Computed values

At the r²SCAN level, a (20-21)-oriented surface of LaIr in #194 shows a work function of 2.74 eV.
At the r²SCAN level, the (100) surface of TaNbO4 in I41 shows a work function of 4.04 eV.
At the r²SCAN level, a (10-10)-oriented surface of β-divanadium nitride shows a work function of 3.37 eV.
At the r2SCAN+rVV10 level, a (1 1 1)-oriented surface of Hf2Ag in #140 shows a work function of 4.03 eV.
According to r²SCAN, a (10-12)-oriented surface of La3TeS2 in #164 has a work function of 2.38 eV.
At the r²SCAN level, the (023) surface of Zr4AlC2 in Cmcm shows a work function of 3.55 eV.
According to r²SCAN, a (1 1 2)-oriented surface of TiPd2 in #139 has a work function of 4.09 eV.
At the r²SCAN level, a (3 1 0)-oriented surface of tetragonal pentatantalum trisilicide shows a work function of 4.12 eV.
According to r²SCAN, a (11-22)-oriented surface of Mg2HfTa3N6 in #193 has a work function of 4.07 eV.
According to r²SCAN, the (301) surface of Nb2MoB2 in P4/mbm has a work function of 4.12 eV.
According to r²SCAN, a (1 1 1)-oriented surface of ordered Mg1.5Hg0.5Au in #123 has a work function of 3.99 eV.
According to r²SCAN, a (3 1 0)-oriented surface of Ta2MoBe2 in #127 has a work function of 4.44 eV.
At the r²SCAN level, the (101) surface of Pt3Si in Pnma shows a work function of 5.39 eV.
At the r²SCAN level, a (1 1 0)-oriented surface of VCo2B4 in #71 (non-spin-polarized) shows a work function of 4.99 eV.
According to r²SCAN, a (1 5 0)-oriented surface of Ta3SiC in #63 has a work function of 4.14 eV.
According to r2SCAN+rVV10, a (1 3 0)-oriented surface of Zr3GaO in #63 has a work function of 3.84 eV.